Compound  System  Theory  Remark  log₁₀ of the uptake selectivity ratio, W(110) over hydroxylated Si3N4, at 150 °C  log₁₀ of the uptake selectivity ratio, W(110) over hydroxylated Si3N4, at 250 °C  log₁₀ of the uptake selectivity ratio, W(110) over hydroxylated Si3N4, at 350 °C
bare W(110) versus β-Si3N4(0001) with 6.0 OH and 6.0 NH per nm²  initial uptake of tetrakis(dimethylamido)hafnium after the inhibitor acetic acid (100 Pa; a layer with a one-molecule gap in each cell wherever it stays), precursor at 10 Pa  transition-state theory on optB88-vdW//r²SCAN+rVV10 (no better than guessing on published processes)  r2SCAN+rVV10 missed its lab check on sticking probabilities; first steps on ideal surfaces, not a film's selectivity; the slab has a lower form; this approach missed its lab check on selectivity; uptake on W(110) is rough  -28.1  -24.8  -22.5